DFT results

The (11-20) surface of MgCdZn2S4 in P3m1 (5.9 Å film) was studied in PET-MAD-S 1.6 (machine-learned potential), where its surface energy equals 0.52 J m⁻².
The (010) face of orthorhombic CoNiAl2 in Pmc21, no. 26 (14.8 Å thick film) was studied in PET-OMat-S (machine-learned potential), where its surface energy equals 1.90 J m⁻².
Within DFT-PBEsol, the (11-20) face of rhombohedral InGaAl2Sb4 in R3m, no. 160 (11.0 Å thick film) is found to have a surface energy of 0.54 J m⁻².
Within DFT-PBEsol, the (10-10) surface of hexagonal Pd2Ge in P-62m (11.6 Å film) is found to have a surface energy of 1.57 J m⁻².